Calculated properties

formula; space group; system; functional; result
(001)-oriented tetragonal RuIn3 surface; P4_2/mnm; terminated by RuIn over In, from the bulk band edges; r²SCAN; CBM depth below vacuum 4.1 eV
Y2Se3; Fddd; interstitial Li; r2SCAN+rVV10 with HSE06 band edges; "E(0/+1) - E_VBM 2.05 eV; E_CBM - E(0/+1) 0.03 eV"